Simulation summary

[DFT (r2SCAN)] lithium copper oxide Li2CuO2 (Immm): electron mass (along a) = 2.4 m_e, electron mass (along c) = 8.9 m_e, electron mass (along b) = 35 m_e
[r2SCAN+rVV10] Sr3Ag2Bi4 intermetallic (C2/m): mean Bader basin volume (Sr) = 21.4 Å³, mean Bader basin volume (Ag) = 23.1 Å³, mean Bader basin volume (Bi) = 42.4 Å³